Computed values

We ran HSE06-D3(BJ)//r2SCAN+rVV10 on the etch step (*O)(*Si)(*SiF)SiF + HF(g) → (*O)(*SiF)SiF2 + *SiH (HF breaking the Si-Si back bond; O inserted in one of its back bonds) on dimerized Si(100)-(2×1) with one terminal Si-F bond per dimer atom (cell area 1.18 nm²) (remark: not checked against measurements) and found that its reactant adsorption energy (negative if bound) is -0.36 eV and its reaction energy ΔE_r (product relative to isolated reactants) is -1.25 eV.
When the etch step (*O)SiF3 + HF(g) → *OH + SiF4(g) (HF breaking the last Si-O back bond; once the site has reacted with 2 HF) on amorphous SiO2 with 4.1 OH per nm² (at a site where one Si atom starts bonded to F at 1.56, F at 1.57, F at 1.57, O at 1.60 Å, 1.45 nm² cell) is calculated with HSE06-D3(BJ)//r2SCAN+rVV10 (remark: not checked against measurements; one patch of a glass that a learned potential made; one site of one small amorphous model; the surface is metastable, as it has a lower form), the adsorption energy before reaction (negative if bound) is -0.51 eV, the ΔE (separated reactants → separated products) is 0.03 eV, the overall reaction energy at the most favorable site found, separated reactants to separated products is -0.16 eV and the reaction energy to the adsorbed products, referenced to the separated reactants, excluding desorption is -0.35 eV.
We ran r2SCAN+rVV10 on the reaction AsH3(g) → AsH2* + H* (dissociative adsorption) at the two atoms of one dimer (bare Si and bare Si) on clean Si(001)-2×1, with one Ga atom in the nearest like top site that isn't bonded to the site (2.36 nm² cell) (remark: not checked against measurements) and found that its adsorption energy before reaction (negative if bound) is -0.88 eV and its ΔE_rxn from the separated reactants to the product is -2.51 eV.
When the etch step (*N)3Si(NH2) + HF(g) → (*N)2SiF(NH2) + *NH (HF breaking the Si-N back bond, with a neighbouring group of the surface as the proton's relay) on β-Si3N4(10-10) with 4.5 NH2 and 4.5 NH per nm² (1.32 nm² cell) is calculated with RPBE//r2SCAN+rVV10 (remark: not checked against measurements), the reactant adsorption energy (negative if bound) is -0.51 eV, the reaction energy ΔE_r (product relative to isolated reactants) is -0.07 eV and the product energy relative to the separated reactants at the best site found is -0.45 eV.